When CdSb32O47 (space group P1) is calculated with r2SCANh, the density is 5.57 g/cm³.